Calculated properties

With HSE06 hybrid DFT, we obtain for the (010) surface plane of Y₅HfN₆ in C2/m (5.1 Å thin film) an average DOS within approximately ±0.2 eV of the Fermi level of 0.181 states/eV per atom.

With PET-OMat-S+D3(BJ) (machine-learned potential), we obtain for a neutral Te vacancy defect (next to 1 In, 2 La and 3 Sr) in Sr₂LaInTe₄ in P2/m (32-atom host supercell, chemical potentials taken from the elemental phases) an E_f of 3.88 eV.

Calculations on the (100) surface plane of GaAl₄AsSb₄ in Imm2 (6.4 Å thin film) with HSEsol (remark: doubtful: it includes the strain energy of another functional's geometry) yield a surface formation energy of 0.72 J/m².

With r²SCAN+rVV10, we obtain for Co6Ge2Si in P-62m an average volume per atom of 11.2 Å^3/atom.

With r2SCAN meta-GGA, we obtain for ordered Ga₀.₅Al₀.₅P in C2 a lattice constant a of 7.734 Å, a lattice parameter b of 21.84 Å and a lattice constant c of 5.468 Å.

With sX-LDA, we obtain for ordered Mg₀.₅Zn₀.₅S in Pmc2₁ a calculated band-gap energy of 3.42 eV.

Calculations on a (100)-cut slab of TiPt₈ (t ≈ 8 Å, outermost Pt atoms replaced with Pd) with DFT-LDA yield an average DOS within approximately ±0.2 eV of the Fermi level of 1.120 states/eV per atom.

With HSE06+D3(BJ), we obtain for a neutral Nb antisite on the Mo site in NbWMoS₆ in P3m1 (36-atom host supercell, chemical potentials taken from the elemental phases) (remark: doubtful: it includes the strain energy of another functional's geometry) an E_f of -0.77 eV.

With r²SCAN+SOC, we obtain for the (010) surface plane of Ga₂Al₃As₄Sb in Imm2 (8.2 Å thin film) (remark: doubtful: it includes the strain energy of another functional's geometry) a surface formation energy of 0.74 J/m².

With GGA-PBEsol, we obtain for Ba₂Sn₃O₈ in C2/m a transverse acoustic velocity v_T in polycrystalline form of 2.439 km s⁻¹ and a Debye characteristic temperature from elastic data of 323.2 K.

Calculations on a neutral Fe vacancy in Y3Fe2Ge7 in P2/m (24-atom cell, from the pure elements) with SevenNet-l3i5 (machine-learned potential) yield an E_f of 0.45 eV.

Calculations on Pd2Au16In9 in Cm (far pair) with optB88-vdW yield an average DOS within approximately ±0.4 eV of the Fermi level of 0.327 states/eV per atom.

Calculations on a (110)-cut slab of Pd₃Te (t ≈ 14 Å, outermost Pd atoms replaced with Pt) with GGA-PBEsol (remark: doubtful: the cells may differ in a second way, such as a distortion that only some of them made, so their differences needn't come from the stated change) yield a vacuum work function of 4.56 eV.

Calculations on a Cs dopant on a Ba site (next to 8 Ba, 4 Ca and 2 Sr) in ordered Ba₀.₅Sr₀.₂₅Ca₀.₂₅ in P4mm (1 of 16 replaced) with r²SCAN+SOC (remark: doubtful: it includes the strain energy of another functional's geometry) yield a substitution energy of 0.74 eV.

Calculations on Zn substituting for Al in NbAuAl in P-6m2 (1 in 12) with PET-OMAD-S (machine-learned potential) yield a substitution energy of 0.48 eV.

With HSE06 hybrid DFT, we obtain for Zn substituting for Cu in CuAlCl4 in I-4 (20% Zn) a lattice constant a of 5.896 Å, a lattice constant c of 10.14 Å, a doped-site bond distance d_avg, averaged over the 4 nearest neighbours of 2.704 Å and a relative change in volume per atom of 5.396 %.

With r2SCAN meta-GGA, we obtain for the (001) surface plane of HfCrAl₄ in Pmma (19.7 Å thin film) a net magnetic moment μ of 0.37 μB per atom.

With HSE06 hybrid DFT, we obtain for a Ba dopant on a Sr site (site 2 of 2) in Sr₈AuAs₅ in I-4 (1 of 16 replaced) a calculated widest band gap in the vicinity of the Fermi level of 1.469 eV and a calculated HOMO-LUMO gap of 1.469 eV.

With DFT-LDA, we obtain for the neutral H interstitial in PbSnS₂ in P3m1 (36-atom host supercell, chemical potentials taken from the elemental phases) an E_f of 0.77 eV.

With GGA-PBEsol, we obtain for the (100) surface plane of AgIn in P2₁/m (9.7 Å thin film) a surface formation energy of 0.61 J/m².

With HSE06 hybrid DFT, we obtain for the (100) surface plane of ordered SrS₀.₈Se₀.₂ in C2/m (18.4 Å thin film) a calculated minimum direct band gap of 1.637 eV.

Calculations on the (001) surface plane of Ti₂Ni₃ in Cmcm (4.3 Å thin film) with r²SCAN+rVV10 yield a vacuum work function of 4.32 eV.

With GGA-PBEsol, we obtain for Pt5Pd in P4/mmm an E_form of -0.01 eV/atom.

With rev-vdW-DF2, we obtain for an Ag dopant on a Pt site (next to 3 Ca, 4 Pt, 3 Sn and 1 Y) in CaYPt₄Sn₂ in P-6m2 (1 of 16 replaced) (remark: doubtful: it includes the strain energy of another functional's geometry) a substitution energy of 0.75 eV.